First-principles data

With BEEF-vdW, we obtain for Ca2Ru4B2SnSi3 [I4mm] (remark: doubtful: it includes the strain energy of another functional's geometry) an enthalpy of mixing ΔH_mix from the P4/mmm end members CaRu2BSi2 and CaRu2BSn2 of 14.21 meV/atom.